Simulation summary

| Compound | Space group | Case | Theory | Remark | Average outward movement of the atoms coordinating the defect site [Å] | Maximum atomic displacement in the host lattice [Å] |
|---|---|---|---|---|---|---|
| Fe4AlSi3 | P4/mmm, #123 | neutral iron vacancy, 32-atom cell | r2SCAN meta-GGA | - | -0.010 | 0.087 |
| Ag8P | I4/mmm, #139 | neutral silver vacancy (next to 11 Ag and 1 P), 27-atom cell | r2SCAN meta-GGA | - | -0.054 | 0.235 |
| MoCoGa | I4mm, #107 | neutral gallium vacancy, 27-atom cell | DFT (PBEsol) | - | -0.031 | 0.089 |
| LaIrAuAl5 | Imm2, #44 | neutral gold vacancy, 32-atom cell | r2SCAN meta-GGA | - | -0.082 | 0.250 |
| Mg2Cd2HgTe5 | C2, #5 | neutral mercury antisite on the cadmium site, 30-atom cell | HSE06 hybrid DFT | - | 0.002 | 0.005 |
| Hf5AlSn2 | C2/c | neutral Sn vacancy, 32-atom cell | r2SCAN meta-GGA | - | -0.134 | 0.440 |
| Fe3PtPd3Ni5 | Pm, #6 | neutral platinum antisite on the iron site (next to 6 Ni, 4 Pd and 2 Pt), 24-atom cell | r2SCAN meta-GGA | - | 0.041 | 0.079 |
| TaW3SSe7 | Cm, #8 | neutral tungsten vacancy (next to 2 S and 4 Se), 24-atom cell | r2SCAN+D3(BJ) | - | 0.039 | 0.416 |
| In2Ga4As5Sb | Pm, #6 | neutral arsenic vacancy (site 4 of 5), 48-atom cell | r2SCAN meta-GGA | - | -0.154 | 0.547 |
| CaNi2P2O8 | R-3, #148 | neutral calcium vacancy, 52-atom cell | r2SCAN meta-GGA | - | 0.118 | 0.280 |
| SrMg6Sn2 | P4/mmm, #123 | neutral magnesium vacancy (site 3 of 3), 36-atom cell | r2SCAN meta-GGA | - | -0.050 | 0.180 |
| Cs2KMoF6 | Fm-3m, #225 | neutral cesium vacancy, 30-atom cell | r2SCAN meta-GGA | - | 0.107 | 0.160 |
| In3AsSb2 | P3m1, #156 | neutral antimony vacancy (site 2 of 4), 36-atom cell | r2SCAN meta-GGA | - | -0.369 | 0.582 |
| YInZnS3 | Cmcm, #63 | neutral zinc antisite on the indium site, 36-atom cell | HSE06 hybrid DFT | doubtful: the cell's symmetry or starting geometry may have kept it from a lower structure | -0.053 | 0.163 |
| Sn4BiTe5 | R-3m, #166 | neutral bismuth antisite on the tellurium site (site 3 of 3), 30-atom cell | r2SCAN meta-GGA | - | -0.022 | 0.108 |
| IrNi3Si4 | R3 | neutral Ni vacancy, 32-atom cell | r2SCAN meta-GGA | - | -0.040 | 0.126 |
| BaIn2S2Se2 | Cccm, #66 | neutral selenium vacancy, 28-atom cell | r2SCAN meta-GGA | - | -0.238 | 0.244 |
| HfZr2NbZn8 | Cm, #8 | neutral zirconium vacancy (next to 1 Nb, 12 Zn and 3 Zr), 36-atom cell | r2SCAN meta-GGA | - | -0.021 | 0.282 |
| Cd4ZnSe2Te3 | Imm2, #44 | neutral cadmium vacancy (site 3 of 4), 30-atom cell | r2SCAN meta-GGA | - | -0.248 | 0.296 |
| RhAsP | P1, #1 | neutral rhodium antisite on the phosphorus site (site 2 of 2), 36-atom cell | r2SCAN meta-GGA | - | 0.065 | 0.103 |
| L21 ScNi2Ga | - | neutral nickel vacancy, 32-atom cell | r2SCAN meta-GGA | - | -0.040 | 0.139 |
| Mg2Pb2SnS5 | R3m, #160 | neutral sulfur vacancy (site 5 of 5), 30-atom cell | HSE06 hybrid DFT | - | 0.024 | 0.262 |
| Tl5Te3 | I4/mcm, #140 | neutral thallium antisite on the tellurium site (8-fold site), 32-atom cell | r2SCAN meta-GGA | - | 0.155 | 0.410 |
| La6SiP2Se3 | C2/m, #12 | neutral phosphorus vacancy, 36-atom cell | r2SCAN meta-GGA | - | 0.081 | 0.093 |
| Ta2RuCo3 | P6_3/mmc, #194 | neutral ruthenium vacancy, 36-atom cell | DFT (PBEsol) | - | -0.123 | 0.127 |
| Zr2TiAl3 | P6_3/mmc, #194 | neutral aluminum antisite on the zirconium site, 36-atom cell | r2SCAN meta-GGA | - | 0.021 | 0.104 |
| Sr3La3ScSe8 | R-3m, #166 | neutral selenium vacancy (6-fold site), 30-atom cell | r2SCAN meta-GGA | - | -0.031 | 0.041 |
| CaZnIn | Pnma, #62 | neutral indium vacancy, 24-atom cell | r2SCAN meta-GGA | - | -0.015 | 0.220 |
| ZnAl5S8 | I-4m2 | neutral Al vacancy (4-fold site), 28-atom cell | r2SCAN meta-GGA | - | 0.079 | 0.086 |
| InGa3AsSb3 | Pmm2, #25 | neutral indium vacancy, 32-atom cell | r2SCAN meta-GGA | - | -0.337 | 0.543 |
| Hf2Cr3Al | R-3m, #166 | neutral aluminum antisite on the hafnium site, 24-atom cell | r2SCAN meta-GGA | - | -0.002 | 0.061 |
| MgZn6S7 | R3m, #160 | neutral zinc vacancy (site 4 of 6), 42-atom cell | r2SCAN meta-GGA | - | 0.012 | 0.062 |